Computed values

formula	space group	system	functional	remark	surface energy [J/m²]	lab value
BiMg₂VO₆ (101) surface	Pnma	-	r2SCAN meta-GGA	perhaps lowered by a distortion	0.93	-
Ba₃FeNb₂O₉ (110) surface	P-3m1	-	r2SCAN meta-GGA	-	1.01	-
α-Si3N4	P31c	(0001) surface	r2SCAN meta-GGA	-	2.76	Si3N4 (phase not stated): mean surface energy 1.8 J/m² (clean powder surface)
Th3Si2	P4/mbm	(201) surface	r2SCAN meta-GGA	-	1.31	-
Gd4PbSb2	I-42d	(211) surface	r²SCAN+rVV10	-	1.17	-
UCoNi (010) surface	Imma	-	r2SCAN meta-GGA	-	2.07	-
LiAlGeTe₄ (211) surface	I-4	-	r²SCAN+rVV10	-	0.51	-
alpha-PbO2-type GeO2	Pbcn	(011) surface	DFT (PBEsol)	-	1.31	-